a-ZnSnO₃, reaction Zn-O + H2 → Zn-H + H-O of one molecule with one Zn-O bond, at one 2.06 Å bond picked as typical, with the attacked Zn bonded to 5 O, and the leaving O to 2 Sn and 2 Zn at angles of 104°, 109° and 110° to the bond, before the molecule comes by r2SCAN+rVV10 (remark: a learned potential made the glass) → net charge on the attacked Zn by Bader partitioning 1.31 e, atoms-in-molecules (AIM) net charge of the leaving oxygen -1.28 e